amorphous InGaZnO4 with a low mass density of 4.75 g cm⁻³, O atom (bonded to 2 In, 1 Ga and 1 Zn; 3.80 Å from the defect) at an O vacancy holding two H (charge +2; as one H on metal and a hydroxyl; the missing O was bonded to 2 In, 1 Ga and 1 Zn; nearest metals Ga at 1.9 Å, In at 2.2 Å, In at 2.6 Å, Zn at 2.6 Å and Zn at 3.5 Å) by LAK on r²SCAN geometries (remark: such values missed their lab check; a learned potential made the glass) -> ¹⁷O quadrupolar coupling constant C_Q 3.97 MHz
a-InGaZnO (In:Ga:Zn = 4:2:3), O atom (bonded to 1 In, 1 Ga and 1 Zn at 1.84 to 2.22 Å), quenched structure 1, no defects by r2SCAN (remark: such values missed their lab check; a learned potential made the glass) -> ¹⁷O quadrupolar coupling constant C_Q 5.84 MHz, EFG asymmetry parameter η 0.57
cubic gold (Au) (space group Fm-3m, no. 225), freestanding 3.1-nm-thick (111)-oriented thin film, 13 monolayers by PBEsol on rescaled r²SCAN geometries (remark: this method missed its lab check on elements' work functions) -> work function Φ 5.32 eV
methylated amorphous SiO2 with 2.8 Si-CH3/nm² and 1.4 OH/nm² (model of SiOCH), reaction O-[C5H15N2Si]* + Ru(EtCp)2 → O-Ru(EtCp)* + [C5H15N2Si]EtCp (Ru(EtCp)2 = bis(ethylcyclopentadienyl)ruthenium) at a full inhibitor layer of tris(dimethylamino)(methyl)silane (bound by SiMe(NMe2)3 + H* → SiC5H15N2* + C2H7N; 0.7 per nm²), surface cell area 1.45 nm², p = 10 Pa by transition-state theory on optB88-vdW//r²SCAN+rVV10 (remark: not checked against measurements; from a constrained structure, not a true saddle; one patch of a glass that a learned potential made; the slab may have a lower form; with estimated vibrations) -> log10 of the rate constant from the adsorbed state in s⁻¹ at 250 °C -26.3
gaseous Si(OMe)3(StBu), name: (tert-butanethiolato)trimethoxysilane by ωB97M-V without VV10//ωB97X-D3(BJ) -> μ 0.78 D
bare TiN(100), tetrakis(dimethylamido)hafnium adsorbed on a full inhibitor layer of bis(dimethylamino)dimethylsilane (bound by SiMe2(NMe2)2 → SiC4H12N* + C2H6N*; 1.1 per nm²), 1.78 nm² cell, gas at 10 Pa by transition-state theory on r²SCAN+rVV10 (remark: not checked against measurements; with estimated vibrations) -> lg θeq for molecular adsorption at 250 °C, with no reactions considered -7.9
gas-phase dissociative electron attachment e⁻ + disilazane → SiH3NH⁻ + SiH3 by B2GP-PLYP-D3(BJ)//ωB97X-D3(BJ) (remark: not checked against measurements) -> thermochemical onset at 0 K 2.68 eV
4H-silicon carbide (space group P63mc, no. 186), point defect P_{C}, 4H structure, k site of the C sublattice, defect charge +1, 1e20 defects per cm³, phonon-carrier scattering excluded by PBEsol (partly with r²SCAN force constants) + T-matrix and Boltzmann transport (remark: the same calculation in r2SCAN missed its lab check on dopants that give free carriers; the defect's scattering is probably a little low) -> average rate of phonon scattering by defects at 2 THz 0.072 ns⁻¹, average rate of phonon scattering by defects at 3 THz 0.43 ns⁻¹, average rate of phonon scattering by defects at 4 THz 1.9 ns⁻¹, average rate of phonon scattering by defects at 6 THz 53 ns⁻¹, average rate of phonon scattering by defects at 8 THz 110 ns⁻¹, average rate of phonon scattering by defects at 12 THz 61 ns⁻¹